Sc2SeTe2 (11-20) (P-6m2, No. 187), 6.5 Å film / PBE / DOS near E_F (about ±0.2 eV): 0.376 states/eV per atom
WMoSi4 (Cmme) / PET-OMAD-S (machine-learned potential) / Voigt–Reuss–Hill shear modulus: 163.4 GPa / Young's modulus (Voigt–Reuss–Hill average): 388.7 GPa / ν_VRH: 0.189 / polycrystalline longitudinal sound velocity: 7.236 km s⁻¹ / S-wave velocity of the polycrystalline material: 4.480 km s⁻¹ / Debye temperature Θ_D from the average sound velocity: 620.3 K
GaAl2As2P (Cm), (010) surface, 4.0 Å film / PBE / surface energy γ: 0.57 J/m^2
InAlN2 (P3m1), (11-20) surface, 10.0 Å film / PBE+D3 / valence band maximum below the vacuum level: 5.28 eV
Y4SO5 (P21212) / PBEsol / mass density: 5.064 g cm⁻³ / average nearest-neighbour interatomic distance: 2.243 Å / lattice parameter a: 6.505 Å / lattice parameter b: 7.954 Å / lattice constant c: 5.928 Å / average distance from O to its 4 nearest neighbors: 2.324 Å
NaLaOSe (R3m, No. 160), neutral sodium monovacancy, 28-atom cell, from the pure elements / SevenNet-0 (machine-learned potential) / defect formation energy: 1.93 eV
B3As2Sb (11-20) (P3m1, No. 156), 7.0 Å film / revTPSS / electron affinity χ: 4.68 eV
Mo2SeTe3 (P3m1, No. 156), phosphorus at the tellurium position (site 3 of 3), 1 in 12 / PET-OMat-S (machine-learned potential) (remark: doubtful: it includes the strain energy of another functional's geometry) / substitution energy: 0.40 eV